DFT results

- cubic CoGeNiZn (space group F-43m, cubic): HSE06 hybrid DFT calculated energy gap 0.0 eV
- (110) cubic AuPd2Zn surface (space group Fm-3m, cubic), 11.0 Å slab: HSE03 density of states N(E) averaged over approximately EF ± 0.2 eV 0.199 states/eV per atom
- cubic AgPd4Sr (space group F-43m, cubic), neutral vacant palladium site, supercell of 24 atoms: r2SCAN meta-GGA density of states N(E) averaged over approximately EF ± 0.4 eV 0.617 states/eV per atom
- Co4Al3Ge (space group Pmmm), Mn substituting for Co (next to 8 Al), 1 in 16: r2SCAN meta-GGA unit cell dimension a 2.872 Å, unit cell dimension b 4.024 Å, c 8.039 Å, mean dopant–neighbour distance over the 8 closest atoms 2.535 Å, change in average atomic volume 1.492 %